hybrid DFT (HSE06) run on oxygen vacancy with an added hydrogen atom near the interface of monoclinic HfO₂(001) deposited on amorphous SiO₂, located in the monoclinic-phase HfO₂, 0.8 Å off interface #2 (remark: one site in one model; this method missed its lab check) finished: thermodynamic transition level ε(+1/0) referenced to the valence band maximum of monoclinic HfO₂ = 4.93 eV